First-principles data

VAu2 in Cmcm, -0.5% biaxial strain in the (001) plane by PBEsol+DMFT -> theoretical E_gap 0.00 eV
rhombohedral HfAg₂SeO₆ in R3, No. 146, in the Ag₂HfTeO₆ lattice by PBEsol (remark: doubtful: the gap is so narrow that the bands may be crossed or inverted) -> theoretical E_gap 0.02 eV